r2SCAN+rVV10 run on H-terminated Si(001)-(2×1) except at the reaction site, reaction Ga(CH3)3(g) → Ga(CH3)2* + CH3* (dissociative adsorption; Ga(CH3)2 goes to the Ge atom and CH3 to the Si atom) at the two atoms of one dimer (bare Si and bare Ge), periodic surface cell, 2.36 nm² finished: length of the newly formed Ga-Ge bond in the product = 2.43 Å, length of the newly formed C-Si bond in the product = 1.89 Å